Computed values

With vdW-DF3-opt2, we obtain for Zn4SeTe3 (P3m1) a theoretical largest energy gap near the Fermi level of 0.489 eV and a theoretical HOMO-LUMO energy gap ΔEHL of 0.489 eV.
Calculations on Sr2Au3Ga6 (P-62m) with DFT-r2SCAN yield a lattice parameter a of 7.873 Å, a unit-cell parameter c of 4.374 Å, a mass per unit volume of 8.378 g/cm3, an average nearest-neighbor distance ⟨dNN⟩ of 2.718 Å and a separation of the closest pair of atoms of 2.566 Å.
Calculations on Zr3Pt4Si4 (Immm) with DFT-PBEsol yield a mean atomic volume of 16.0 Å3/atom.
With DFT (LDA), we obtain for triclinic H4MnPO5F (P-1, No. 2) a maximum site-projected spin moment of 4.823 μB.
With DFT-HSE06, we obtain for the (100) surface plane of tetragonal NbTiHf2N4 (I-4m2, No. 119) (4.4-Å-thick slab) a theoretical band gap of 0.00 eV.
Calculations on the (110) surface plane of cubic InAgLaMg (F-43m, No. 216) (7.7-Å-thick slab) with DFT-HSE06 yield a theoretical band gap of 0.00 eV.
Calculations on orthorhombic Ni3CoPt4Mn (Imm2, No. 44) with SevenNet-0 (machine-learned potential) yield a transverse acoustic velocity vT in polycrystalline form of 1.925 km/s and a ΘD (elastic) of 272.9 K.
With DFT-HSE06, we obtain for the (010) surface plane of monoclinic Y6Sb5Se (C2/m, No. 12) (6.4-Å-thick slab) (remark: doubtful: it includes the strain energy of another functional's geometry) a surface energy σ of 1.22 J/m².
With r2SCAN+rVV10, we obtain for the (110) surface of Pb2Sn4S3Se3 (P2/m) (10.8 Å film) a theoretical band gap of 0.47 eV.
Calculations on a Rh dopant on a vanadium site in paramontroseite VO2 (substituted fraction x = 1/8) with DFT-HSE06 (remark: doubtful: the cell isn't fully relaxed) yield a substitution energy E_sub of 4.80 eV.
With PET-OMat-S (machine-learned potential), we obtain for the (11-20) surface plane of trigonal Al2InNAs2 (P3m1, No. 156) (3.9-Å-thick slab) a surface energy σ of 0.46 J/m².
With DFT-HSE06, we obtain for the (110) surface plane of tetragonal CoRu4Ta2Ti3 (P4mm, No. 99) (6.4-Å-thick slab) a theoretical band gap of 0.00 eV.
With DFT-HSE06, we obtain for a neutral Ca vacancy (9-fold site) in trigonal Mn2Cu2Ca3Sb4 (P-3m1, No. 164) (33-site supercell, all Δμ = 0 relative to the elemental phases) (remark: doubtful: it includes the strain energy of another functional's geometry) an E_f of 3.44 eV.
Calculations on the (010) surface of Sr3In2As4 (C2/m) (8.7 Å film) with DFT-PBEsol yield a surface energy σ of 0.74 J/m².
With HISS, we obtain for the (010) surface of Au4Cu2Zn3 (C2/m) (5.7 Å film) a theoretical band gap of 0.00 eV.
With r2SCAN+D3(BJ), we obtain for a nanosheet of orthorhombic HBiSe2O6 (Cmc2_1, No. 36) (3-layer-thick film) (remark: doubtful) an electron affinity (EA) of 2.39 eV.